DFT results

cubic diamond (carbon), F_C defect, uncharged, spin magnetic moment 1 μB | r²SCAN + T-matrix (remark: not checked against measurements; leaves out scattering by the defect's spin or reorientation) | lowest resonant phonon-scattering frequency (sharp or broad, from the scattering phase shifts): 9.3 THz
rock-salt magnesium oxide, As_Mg defect, charge state +1 | PBEsol (partly with r²SCAN force constants) + T-matrix (remark: not checked against measurements; the defect's scattering is probably a little low; a charged defect's resonance can depend on the cell's size) | lowest resonant phonon-scattering frequency (sharp or broad, from the scattering phase shifts): 4.8 THz